{"compound": "V8MoRu2", "space_group": "C2/m", "method": "r2SCAN", "first-neighbor distance r(V–Ru) [angstrom]": 2.54, "d_NN(V–V) [angstrom]": 2.56, "first-neighbor distance r(V–Mo) [angstrom]": 2.58}
{"compound": "CrMn2AlB4", "space_group": "#47", "method": "r2SCAN", "d_NN(B–B) [angstrom]": 1.74, "first-neighbor distance r(Mn–B) [angstrom]": 2.17, "first-neighbor distance r(Cr–B) [angstrom]": 2.28, "first-neighbor distance r(Al–B) [angstrom]": 2.29}
{"compound": "LiCuRu2O6", "space_group": "#8", "method": "r2SCAN", "first-neighbor distance r(Ru–O) [angstrom]": 1.88, "first-neighbor distance r(Cu–O) [angstrom]": 1.89, "first-neighbor distance r(Li–O) [angstrom]": 2.02}
{"compound": "In2HfF11", "space_group": "#72", "method": "r2SCAN", "d_NN(F–F) [angstrom]": 2.03, "first-neighbor distance r(Hf–F) [angstrom]": 2.09, "first-neighbor distance r(In–F) [angstrom]": 2.09}